{"formula": "4H-SiC", "sg": "P63mc", "case": "Be on Si's site next to S on C's site, 4H polytype, charge +1, spin 1/2, on the hexagonal site of Si and the quasi-cubic site of C, about C1 symmetry, nucleus: Be with 2 C at 1.77 Å and 1 S at 2.09 Å, part of the defect, 2.08 Å from the atom with the most spin", "xc": "HSE", "isotropic ⁹Be HFCC a_iso [MHz]": 2.71, "⁹Be dipolar HFC constant A_dip (A∥ = A_iso + 2A_dip) [MHz]": -1.99, "⁹Be nuclear quadrupolar coupling constant CQ [MHz]": -1.68, "EFG asymmetry parameter η": 0.47, "spin-up minus spin-down electron count in the atom's Voronoi cell [electrons]": 0.067, "s-orbital spin population in the atom's PAW sphere [electrons]": -0.001}